First-principles data

When the reaction Cu(hfac)(cod)* → Cu(cod)* + hfac* on Al-terminated θ-CuAl2(001) precovered with 13.7 H per nm² (1.83 nm² cell, cod: 1,5-cyclooctadiene, hfac: hexafluoroacetylacetonate) is calculated with rev-vdW-DF2 (remark: the barrier may be too high, as the path starts above the reactants' lowest state; the saddle has no imaginary mode on a rigid slab; the surface itself rearranges; the layer rearranges into a higher form than its reference, and a lower one may exist; may include a further rebuilding of the surface), the r(Cu···O) of the scissile bond in the transition structure is 2.19 Å, the net Bader charge of the adsorbate at the transition state is -1.83 e and the zero-point energy correction to the forward activation energy is 0.00 eV.